Calculated properties

compound & symmetry & case & theory & remark & result \\
\hline
Co-Fe-Pt-Ni compound CoFePtNi & P2/m, monoclinic & - & PET-OMat-S (machine-learned potential) & - & mean atomic volume 12.5 Å3/atom \\
Ca-Pd-Zn compound Ca$_3$PdZn$_8$ & C2/m, monoclinic & - & rev-vdW-DF2 & - & density of states N(E) averaged over approximately E$_F$ ± 0.4 eV 0.425 states/eV per atom \\
Be$_2$Ge$_2$PAs$_3$ & C2, monoclinic & - & HSE06 hybrid DFT & - & E$_f$ -0.28 eV atom⁻¹ \\
mullite-type Bi$_2$Al$_4$O$_9$ & - & substitutional Cr on the Bi site, on 1 of 4 sublattice sites & r2SCAN+rVV10 & - & total spin magnetic moment of the cell 3 μ_B; largest on-site spin moment 2.447 μ_B \\
In$_4$NP$_3$ & - & (11-20) film, ≈10 Å thick, P → Sb substitution at the outermost P sites & HSE06 hybrid DFT & - & CBM depth below vacuum 4.02 eV \\
Ta$_3$NbC (tantalum niobium carbide) & P$\bar{1}$, triclinic & - & DFT (PBEsol) & - & density of states N(E) averaged over approximately E$_F$ ± 0.4 eV 0.643 states/eV per atom \\
K$_2$MnI$_5$ (potassium manganese iodide) & I4mm, tetragonal & (100) facet, 4.2 Å slab & TM & - & CBM depth below vacuum 5.17 eV \\
Mg-Ga compound Mg$_2$Ga & P31c, trigonal & substitutional Ge on the Ga site (9-fold site), on 1 of 18 sublattice sites & DFT-LDA & doubtful: it includes the strain energy of another functional's geometry & energy of substitution -0.05 eV \\